First-principles data

With HSE06-D3(BJ)//r2SCAN+rVV10, we obtain for the reaction Al* + F* + SiH4(g) → AlH* + SiH3F(g) at a top Al atom (originally bonded to 3 O and 3 F) on (0001) surface of fluorinated α-Al2O3, 15.3 F atoms/nm² (surface area of 1.37 nm² per cell) (remark: not checked against measurements) a ΔE of ligand uptake of 0.92 eV.
Calculations on the gas-phase dissociative electron attachment e⁻ + N2F2 → NF⁻ + NF (parent molecule: difluorodiazene) with PBE0-D3(BJ)//ωB97X-D3(BJ) (remark: not checked against measurements) yield a 0 K thermochemical limit for the reaction of 3.65 eV.
With RPBE, we obtain for Mo/Ta(110) (single adatom, 1.5% biaxial tensile strain) (remark: not checked against measurements) a lowest-barrier direction's hop activation energy of 0.661 eV.
With HSE06//r2SCAN+rVV10, we obtain for the removal of one surface atom as H2O(g) on initially bare rutile SnO2(110), after adsorbing 2.3 HCl per nm² (1.29 nm² cell) (remark: not checked against measurements; an upper bound; sensitive to the slab's thickness) a lowest removal energy found among the sites, with any ligands supplied by the surface of 3.43 eV.
Calculations on a Ga atom (bonded to 3 N at 1.86 to 1.87 Å; 2.4 Å from the defect's centre; 1.7 Å into the GaN from the interface at the N face (000-1) of GaN) at an N vacancy (charge +3; 0.9 Å into the GaN from the interface at the N face (000-1) of GaN) in a stack of Al0.25Ga0.75N/GaN(0001) with the Al0.25Ga0.75N coherently strained to the substrate with r2SCAN ΔSCF on HSE06 geometries (remark: atoms' shifts narrowly missed their lab check; one small model of the interface; the alloy is an ordered stand-in) yield a Ga 2p core-level shift relative to the same atom in the defect-free structure of 1.74 eV.
Calculations on an O atom (bonded to 1 In and 3 Zn; 2.64 Å from the defect) at an O vacancy (charge 0; the missing O was bonded to 1 Ga and 3 Zn; nearest metals Zn at 1.4 Å, Zn at 1.6 Å, Zn at 2.0 Å, Ga at 2.5 Å and Zn at 2.9 Å) in amorphous In-Ga-Zn-O (In:Ga:Zn = 1:3:6) with DFT (r2SCAN) (remark: not checked against measurements; a learned potential made the glass; with the core hole its sign may differ) yield an initial-state O 1s core-level binding energy shift relative to the O average in the defect-free film of -0.23 eV and an initial-state oxygen 1s core-electron binding energy minus that of the same atom without the defect of 0.03 eV.
With HSE06 ΔSCF on r2SCAN geometries, we obtain for interstitial O in alpha-quartz SiO2 (space group P3221) (charge -2, atom: O with 2 Si at 1.67 to 1.75 Å, part of the defect) (remark: such values missed their lab check) an O 1s core-level binding energy shift from the defect-free crystal of -4.56 eV.
With DFT (r2SCAN), we obtain for a nitrogen-on-gallium antisite defect in wurtzite gallium mononitride (charge +1, C3v symmetry, local vibrational mode: the 4th highest of 5, in a phonon gap) (remark: its lab check passed, but had no case like this) a harmonic wavenumber ν̃ of 398 cm^-1, a harmonic LVM frequency (defect nitrogen as ¹⁵N instead of ¹⁴N) of 393 cm^-1 and a harmonic frequency with ¹⁵N substituted for a nearby ¹⁴N atom of 394 cm^-1.
Calculations on the band of the bend of NH bonded to Al and N (one mode per cell) at the reacting site after the step N2H4(g) → N2H3* + H* (at two bonded surface atoms (bare Al and bare N)) on clean AlN(10-10) (in-plane cell area of 1.2 nm²) with DFT (PBEsol) (remark: the product may have lower forms) yield a band position (harmonic approximation) of 1376 cm^-1.
Calculations on the nickel self-interstitial in Al3Ni (space group Pnma) with DFT (PBEsol) (remark: not checked against measurements) yield an effective energy of formation of the defect at 300 °C, stoichiometric crystal of 1.16 eV.
Calculations on the reaction [C4H11O3P]* + Ru(dmbd)(CO)3 → [C4H11O3P]Ru(dmbd)(CO)2* + CO (Ru(dmbd)(CO)3 = tricarbonyl(2,3-dimethylbutadiene)ruthenium) at a full inhibitor layer of butylphosphonic acid (bound by BuPO3H2 → PC4H10O3* + ½ H2; 5.7 per nm²), less one molecule per cell, on clean (0001) facet of Ru (1.57 nm² supercell, gas pressure 10 Pa) with transition-state theory on r2SCAN+rVV10 (remark: not checked against measurements; a higher saddle may lie on the way; a spectator ligand has slipped on or left its metal; the reference layer relaxed to a lower form; with estimated vibrations) yield a log10 of net reaction events per site per second at 150 °C, disregarding competing reactions of -31.3, a log10 of net reaction events per site per second at 250 °C, disregarding competing reactions of -25.9 and a log10 of net reaction events per site per second at 350 °C, disregarding competing reactions of -22.2.
Calculations on the gas-phase dissociation GaMe(OtBu) → Ga(OtBu) + CH3 with PBE0-D3(BJ)//ωB97X-D3(BJ) (remark: not checked against measurements) yield an energy required to break the bond at T = 0 K of 0.95 eV.
With DFT (r2SCAN), we obtain for an O atom (bonded to 1 In and 2 Zn; 3.21 Å from the defect) at an O vacancy (charge 0; the missing O was bonded to 2 In and 1 Zn; nearest metals In at 1.7 Å, Zn at 2.0 Å, In at 2.2 Å, In at 3.1 Å and Zn at 3.8 Å) in amorphous InZnO_x (In/Zn = 1/1) (remark: not checked against measurements; a learned potential made the glass; with the core hole its sign may differ) an initial-state O 1s core-level binding energy shift relative to the O average in the defect-free film of -0.19 eV and an initial-state oxygen 1s core-electron binding energy minus that of the same atom without the defect of 0.17 eV.
With r2SCAN+rVV10, we obtain for the previously adsorbate-free (110) face of InP loaded with 2.0 HCl per square nanometer (surface area of 1.47 nm² per cell) (remark: from a provisional projection) an average H–P ICOHP of added H bonded to 1 P of -6.50 eV and an average covalent bond order ICOBI between H and P for newly added H bonded to 1 P of 0.95.
With transition-state theory on r2SCAN+rVV10, we obtain for aniline adsorbed on amorphous HfO2 surface with 6.7 F atoms per nm² (A = 1.19 nm² per cell) (remark: not checked against measurements; includes a rearrangement of the surface; one patch of a glass that a learned potential made; the slab has a lower form) a molecular desorption activation energy from the local Arrhenius slope at 250 °C of 1.41 eV, a log₁₀ of the Arrhenius prefactor for desorption of the intact molecule, in s⁻¹, at 250 °C of 17.5, a log10 of the molecular desorption rate constant in s⁻¹ at 150 °C of 0.7, a log10 of the molecular desorption rate constant in s⁻¹ at 250 °C of 3.9, a log10 of the molecular desorption rate constant in s⁻¹ at 350 °C of 6.1 and a log10 of the molecular desorption rate constant in s⁻¹ at 450 °C of 7.7.
Calculations on a single H2O molecule on freestanding graphene with a pore formed by removing one six-carbon ring and capping each of the 6 edge atoms with one H with RPBE-D3(0) on r2SCAN+rVV10 geometries (remark: r2SCAN+rVV10 missed its lab check on the few such cases measured) yield a ΔE_ads in the physisorption well (negative when bound) of -0.290 eV.
Calculations on gaseous GaOI (name: iodooxogallium) with r2SCAN-D4//ωB97X-D3(BJ) (remark: not checked against measurements; probably a little low, as the bonds to iodine come out too short) yield a vertical electron affinity (VEA) of 0.93 eV and a vertical detachment energy (VDE) of the anion of 2.92 eV.
Calculations on the reaction PH3(g) → PH2* + H* (dissociative adsorption; PH2 goes to the Ge atom and H to the Sn atom) at neighbouring atoms of two dimers in one row (bare Ge and bare Sn) on 2×1-reconstructed clean Ge(001) (A = 2.56 nm² per surface cell) with transition-state theory on r2SCAN+rVV10 (remark: this method missed its lab check on barriers) yield a base-10 logarithm of the per-site rate (s⁻¹, per free site) of barrier crossing from the gas at 1 Torr and 300 °C of 3.8, a base-10 logarithm of the per-site rate (s⁻¹, per free site) of barrier crossing from the gas at 1 Torr and 400 °C of 3.6, a base-10 logarithm of the per-site rate (s⁻¹, per free site) of barrier crossing from the gas at 1 Torr and 500 °C of 3.4, a lg(k/s⁻¹), adsorbed state → TS, at 300 °C of 6.0, a lg(k/s⁻¹), adsorbed state → TS, at 400 °C of 6.9 and a lg(k/s⁻¹), adsorbed state → TS, at 500 °C of 7.6.
Calculations on a two-atom system of uncharged Ar and Cs in free space (lowest-energy electronic solution found, head-on encounter, energy as ECM) with scalar-relativistic LDA (remark: not checked against measurements) yield a r_min(E = 1 eV) of 2.546 Å, a r_min(E = 3 eV) of 2.251 Å, a r_min(E = 10 eV) of 1.892 Å, a r_min(E = 30 eV) of 1.543 Å, a r_min(E = 100 eV) of 1.178 Å and a r_min(E = 300 eV) of 0.870 Å.
Calculations on a Ge dangling bond (backed by two Si and one Ge) near the interface of SiO2 on relaxed Si0.75Ge0.25(001) (0.9 Å into the Si0.75Ge0.25 from interface 1, Fermi level at the VBM of Si0.75Ge0.25, against H2 molecules) with hybrid DFT (HSE06) (remark: one site in one model; not checked against measurements) yield a defect formation energy at charge +1, measured from the H-passivated configuration of the site of 1.27 eV, a defect formation energy at charge 0, measured from the H-passivated configuration of the site of 1.00 eV and a defect formation energy at charge -1, measured from the H-passivated configuration of the site of 1.48 eV.
Calculations on an O atom (bonded to 2 In and 2 Zn; 2.87 Å from the defect) at an O vacancy holding one H (charge +1; as H on metal; the missing O was bonded to 1 In, 1 Ga and 2 Zn; nearest metals Zn at 1.9 Å, Ga at 1.9 Å, In at 2.2 Å, Zn at 2.4 Å and In at 3.4 Å) in amorphous In-Ga-Zn-O (In:Ga:Zn = 1:1:2) with LAK on r2SCAN geometries (remark: such values missed their lab check; a learned potential made the glass) yield a ¹⁷O QCC (C_Q) of -2.37 MHz.
With ωB97M-V//ωB97X-D3(BJ), we obtain for gaseous WF2(OH) (name: difluoro(hydroxo)tungsten) a W 6s character of the added electron's orbital in the geometry-optimised anion of 49 %, a W 5d character of the added electron's orbital in the geometry-optimised anion of 42 %, a fraction of the relaxed anion's excess-electron orbital outside the occupied free-atom shells of 6 % and a root-mean-square orbital radius r_rms of the excess electron (relaxed anion) of 2.1 Å.
Calculations on a Ga atom (bonded to 4 O and 1 H; to 4 O without the defect; 2.12 Å from the defect) at interstitial H (charge -1; as H on metal; nearest metals Ga at 1.6 Å, Ga at 2.1 Å, Ga at 3.1 Å, In at 3.2 Å and In at 3.2 Å) in amorphous In-Ga-Zn-O (In:Ga:Zn = 3:1:1) with HSE06 on r2SCAN geometries (remark: such values missed their lab check; a learned potential made the glass; usually not the lowest form at this charge) yield a ⁷¹Ga quadrupolar coupling constant C_Q of -16.7 MHz.
With scalar-relativistic MP2, we obtain for an isolated pair of neutral B and I atoms (lowest electronic state found, relative to the separate atoms) (remark: not checked against measurements; the basis may hold a barely bound electron too tightly) a V(r = 0.15 Å) of 8754.4 eV.
Calculations on interstitial fluorine in amorphous indium gallium zinc oxide (In:Ga:Zn = 5:1:3) (fluoride site in the -1 state, F–cation distances 2.17 Å (In), 2.20 Å (Zn), 2.23 Å (Zn), EF at the CB edge, vs. ½F2) with DFT (r2SCAN) (remark: a learned potential made the glass; not checked against measurements; one site in one model) yield a formation energy in charge state -1 of -2.81 eV.
With DFT (r2SCAN), we obtain for fcc Cu Σ3(111)[1-10] symmetrical tilt grain boundary with Hf solute (one solute per 0.66 nm² of boundary area) (remark: only its sign was checked against measurements) a Rice-Wang embrittlement energy per solute atom, signed negative for embrittlers and positive for cohesion enhancers, solute at its lowest-energy site on either fracture surface of -0.16 eV and a ΔW_sep per unit area with the solute on its preferred fracture surface, at the most stable site of -0.04 J m-2.
Calculations on a surface O atom (bonded to Zn and Ga, and to O of the adsorbate; 0.5 Å below the adsorbate-free surface's top heavy atom) beside adsorbed atomic O on amorphous InGaZnO4 with a surface OH density of 6.9 nm⁻² (adsorption density 0.86 nm⁻²) with r2SCAN+rVV10 (remark: one small patch, and a learned potential made the glass; the surface is metastable, as it has a lower form; a bond of the surface opens) yield a d_O-Zn of 1.91 Å, a d_O-Ga of 1.97 Å and an oxygen–oxygen bond length to the adsorbed species of 1.49 Å.
Calculations on single Ga atom on freestanding pristine monolayer MoTe2 in the 1H phase (adsorbed state, relaxed) with r2SCAN+rVV10 (remark: this method missed its lab check) yield an out-of-plane distance from the centre plane of the sheet of 3.71 Å.
With PBEsol on rescaled r2SCAN geometries, we obtain for an extra F atom in amorphous MoN (mean over cells, without zero-point energy) (remark: not checked against measurements; a most stable site has a host atom moved to another place, and a lower one may have been missed; a learned potential made the glass) a solution energy E_sol at the lowest-energy site (per atom, referenced to F2 gas) of -3.10 eV.
Calculations on a surface Ir atom (bonded to 9 Ir, and to F of the adsorbate; 1.2 Å below the adsorbate-free surface's top heavy atom) beside intact adsorbed ClF3 on Ir(111) surface with a 1/4 ML (2×2) oxygen overlayer in fcc hollow sites (adsorption density 0.98 nm⁻²) with r2SCAN+rVV10 (remark: partly dissociated, with a bond stretched by over 18%; at best metastable, as a reacted form is lower) yield a smallest bond length d(Ir–Ir) of 2.70 Å, a longest Ir–Ir bond of 2.74 Å and an interatomic distance of the Ir-F bond (substrate to adsorbate) of 2.06 Å.
With HSE06 (partly with r2SCAN force constants) + T-matrix and Boltzmann transport, we obtain for beryllium on the gallium site in beta-gallium sesquioxide (Ga_tet site, q = -1, direction-averaged, no scattering from free electrons or holes) (remark: the same calculation in r2SCAN missed its lab check on dopants that give free carriers; the defect's scattering is probably a little low; the change in the bonds probably reaches beyond the atoms calculated) a defect concentration giving ΔκL/κL,0 = −10% at 300 K of 1.4e+20 per cm³.
With CCSD(T)//ωB97X-D3(BJ), we obtain for F⁻ production by DEA to gas-phase NbFCl3 with NbCl3 as the neutral fragment (remark: not checked against measurements) a 0 K thermochemical limit for the reaction of 2.23 eV.